Simulation summary

formula & symmetry & system & theory & result \\
\hline
ordered RbCl0.25Br0.75 & Pm-3m & uniaxial [110] strain of +1.2% & DD-RSH-CAM & computed min. direct gap 7.867 eV \\
ZrGeO4 & Cmmm & +1.5% biaxial strain parallel to (001) & rigid-ion Morse (force field) & total energy per atom referenced to zero strain 7.837 meV/atom; avg. in-plane stress (+ = tension) 7.413 GPa \\